With r2SCAN+rVV10, we obtain for SnPdY2 in #11 a calculated density of 6.70 g/cm³, an E_compound − E_competing phases of 23 meV per atom, an atomization energy per atom of 5.06 eV/atom and a D(E_F) of 0.23 per eV per atom.
Calculations on Ru7Sc4Ge6 in #229 with the RPA on a reaction (on r2SCAN's orbitals, with some energies from r2SCAN) (remark: from its rivals and with the correction of another form of a product) yield an energy released by reactive uptake of N2 in the random-phase approximation of 4.78 eV per molecule.